First-principles data

clean (0001) face of Al2O3 in the alpha phase, surface Al atom (bonded to 3 O, and to O of the adsorbate; 0.4 Å above the adsorbate-free surface's top heavy atom) beside adsorbed atomic O, areal coverage of 0.73 per square nanometer by HSE06 ΔSCF on r²SCAN+rVV10 geometries -> Al 2p3/2 chemical shift referenced to the substrate's own Al 2p3/2 line 0.36 eV